Simulation summary

rMS-RPBEl predicts that a neutral Sb-on-Sr antisite in Sr4Sb3 (I-43d) (28-atom cell, Sr-rich) has a formation enthalpy of 3.88 eV.
DFT (PBEsol) gives the neutral point defect Zn_La in cubic La2ZnGe (Fm-3m) (32-atom simulation cell) (remark: doubtful: the average over energy may be far from the value at the Fermi level itself, and can even change the other way) a near-Fermi-level density of states (DOS, window half-width ≈ 0.4 eV) of 0.709 states/eV per atom.
HSE12s gives Ba8Ir4AlGa3 (R3m) a volume of 37.5 Å^3/atom.
DFT (PBEsol) gives the neutral point defect V_Pd (site 2 of 5) in tetragonal MnPd12Au3 (P4/mmm) (32-atom simulation cell) (remark: doubtful) a total spin moment per cell of 9.841 μB.
r2SCAN meta-GGA gives the point defect P_S (next to 2 Ac, 1 La and 3 Rb) in monoclinic Rb2AcLaS4 (P2/m) (1 out of 16) an a-axis lattice constant of 7.632 angstrom, a unit-cell edge length b of 4.375 angstrom, a cell length c of 8.115 angstrom, an average distance from the dopant site to its 6 nearest neighbors of 3.236 angstrom and a change in average atomic volume of 0.592 %.
DFT (PBEsol) predicts that cubic Ir7In (Fm-3m) has a near-Fermi-level density of states (DOS, window half-width ≈ 0.4 eV) of 0.816 states/eV per atom.
DFT (PBEsol) predicts that an orthorhombic Cs2AgCuO4(010) slab (Amm2) (13.0 Å thick film) has an E_vac − E_CBM of 3.10 eV.
DFT (PBEsol) predicts that rhombohedral CsReCl6 (R-3) has an E_form of -1.07 eV/atom.